Formula & Symmetry & Case & Theory & Remark & Result \\
\hline
tetragonal Zn2RuSc2 & I4/mmm & - & r2SCAN & - & cell parameter a 3.248 Å; unit-cell parameter c 16.01 Å; ρ 6.327 g/cm3; nearest-neighbor distance averaged over all atoms 2.698 Å \\
Bi3SbS4Br4 & P1 & - & SevenNet-0+D3(BJ) (machine-learned potential) & without LO-TO splitting & highest optical phonon frequency at Γ 297 cm-1 \\
tetragonal Ru2CaBGe2 & P4/mmm & - & vdW-DF-C09 & - & DOS within ~0.2 eV of EF 0.358 states/eV per atom \\
CuAu-I-type PdMn & - & under biaxial strain of +1% in the (001) plane, other dimensions fixed & LDA & - & total magnetic moment per atom 0.00 μB/atom \\
hexagonal Ni3Si & P63/mmc & - & MACE-MPA-0 (machine-learned potential) & - & volume 10.8 A^3/atom \\
XA-type CoFe2Si & - & biaxially strained by +0.75% in the (001) plane & HSE06 & - & theoretical Eg 0.00 eV \\
orthorhombic GaInSe2 & Pmn21 & - & HSE06 & - & theoretical Eg 1.38 eV \\
trigonal In6PAs3Sb2 & P3m1 & - & r²SCAN+D4 & - & volume 29.9 A^3/atom \\
monoclinic Hg4ZnSSeTe3 & Cm & in the unit cell of CdHg4SSeTe3 & LDA & - & theoretical Eg 0.00 eV \\
rhombohedral InGaS2 & R3m & in the unit cell of ScInS2 & r2SCAN & doubtful: a control may not isolate what it is meant to, or may not be quite as described & theoretical Eg 0.50 eV \\
hexagonal Ba3B2Ti3O12 & P-62m & biaxially strained by +0.8% in the (0001) plane & HSE06 & - & theoretical Eg (direct) 4.156 eV \\
monoclinic SnLiBr3 & P21/m & sheared by +1.12% between the [100] and [010] axes & r2SCAN & - & nearest-neighbor distance averaged over all atoms 2.670 Å; shortest Br–X distance (X in the first shell) 2.531 Å; distance from Br to its farthest first-shell neighbor 3.099 Å \\
CuGaAl & F-43m & - & LDA & - & DOS within ~0.2 eV of EF 0.269 states/eV per atom; average vF 11.96 10⁵ m/s \\
tetragonal CuPt & P4mm & - & r2SCAN & - & ρ0λ along c 13.70 10⁻¹⁶ Ω m² \\
Ba2CuNiO4 & C2/m & -3% biaxial strain in the (001) plane, other dimensions held & HSE06 & - & theoretical Eg 2.89 eV \\
SrScPt2Ga2 & P-3m1 & - & PBEsol & - & basal-plane resistivity scaling figure of merit (ρ0λ) 10.55 10⁻¹⁶ Ω m²; ρ0λ along c 27.90 10⁻¹⁶ Ω m²; Poisson's ratio (Hill) 0.344; speed of sound (longitudinal, polycrystalline) 3.731 km/s; S-wave velocity of the polycrystalline material 1.820 km/s; θD^el 223.6 K \\